Simulation summary

formula	symmetry	functional	V/N [Å^3/atom]
Ti4Ir2Ru	P-1, #2	PET-OMat-S (machine-learned potential)	15
Zr2AsN	P4/mmm, #123	r²SCAN	16
ordered CdSi0.5Ge0.5P0.5As1.5	P1, #1	r²SCAN	24
ScPt4In3	C2/m	PET-OMat-S (machine-learned potential)	19